formula & system & functional & remark & log10 of the rate constant of crossing the barrier in s⁻¹ (25 °C) & log10 of the rate constant of crossing the barrier in s⁻¹ (250 °C) & log10 of the rate constant of crossing the barrier in s⁻¹ (600 °C) \\
\hline
Ta(110) with a terrace Br density of 3.3 per nm² & etch step *TaBr2 + *Br → TaBr3(g) (the Ta is an adatom, and takes Br from the terrace), lateral cell area of 1.23 nm² & transition-state theory on RPBE//r2SCAN+rVV10 & not checked against measurements; other bonds change too; the products lie above the transition state & -3.1 & 3.6 & 7.1 \\